DFT results

cesium iron sulfide (CsFeS2) [Imm2], P_S defect (6-fold site), 1-in-16 replacement / PBE / substitution energy 1.61 eV
Pb2SSe [P4/mmm], (110) surface, 6.1 Å film / PBE / mean nearest-neighbor separation 2.748 Å / height difference between the highest and lowest nuclei in the film 2.857 Å / minimum nearest-neighbour distance 2.681 Å
SnGe15 [P3m1], Al substituting for Ge (site 5 of 15), 1 in 45 / PBEsol / substitution energy 0.26 eV
magnesium metastannate (MgSnO3) [R32] / HSE06@PBE / computed bandgap energy 3.95 eV [experiment: MgSnO3 (phase not stated): optical gap 3.38 eV (film, direct allowed, spray-deposited from 1:1 Mg:Sn solution, annealed at 500 C, Tauc plot)]
NbW3 intermetallic [Cmmm] / PET-MAD-S 1.6 (machine-learned potential) / K0 199 GPa
(010)-oriented GeSiO4 surface [Cmmm], 6.1 Å thick layer / MS2 / E_vac − E_CBM 5.38 eV
hexagonal GaTe [P63/mmc], sheet, 1 layer / r2SCAN+D3(BJ) (remark: doubtful: it includes the strain energy of another functional's geometry) / E_f -0.37 eV per atom
potassium iodide (KI) [Immm], Se_I defect, (110)-oriented, in-plane biaxial strain of -2.25%, 1 of 16 sites doped / PBEsol (remark: doubtful) / maximum spin magnetic moment on a single atom 0.344 Bohr magnetons
nisbite (nickel diantimonide), (010) face, 15.7 Å thick layer / PBEsol / E_surf 0.98 J m⁻²
MgZnO2 [P-6m2] / PBE / cell parameter a 3.507 Å / lattice parameter c 4.348 Å
TaWO4 [Cmmm] / PBEsol / volume per atom 11.3 Å^3/atom
cadmium zinc oxide (CdZn2O3) [P3m1], Ga_Zn defect (site 1 of 2), 1-in-8 replacement / PBEsol (remark: doubtful: it includes the strain energy of another functional's geometry) / substitution energy -1.03 eV
(0001)-oriented dhcp lanthanum surface, 21.2 Å thick layer / AM05 / DOS near EF (about ±0.2 eV) 1.328 states/eV per atom
Mo6SbS8 [R-3] / rev-vdW-DF2 (remark: doubtful) / DOS near EF (about ±0.4 eV) 0.411 states/eV per atom
zirconium monosulfide (ZrS), (110) slab, t ≈ 8 Å, outermost S atoms replaced with Te / PBE / E_vac − EF 3.87 eV
CoNiSi [Pmn21], (100) surface, 5.5 Å film / PBE / E_surf 2.26 J m⁻²